Within r²SCAN+rVV10, ZnGaSi₂P₄ (P2₁/m, #11) is found to have a density ρ of 3.35 g/cm^3, an energy relative to competing phases of 78 meV atom⁻¹, an energy of cohesion of 3.86 eV per atom and a D(EF) of 0.05 per eV per atom.
Within r²SCAN, PdNbO4 (I41md) is found to have an E_f of -1.80 eV per atom.
The (310) surface of LiCa4B3N6 (Im-3m) was studied in r²SCAN, where its surface energy per unit area equals 1.43 J m⁻².
Within HSE, ZnMo3N6 (R3m) is found to have a calculated band gap of 1.74 eV.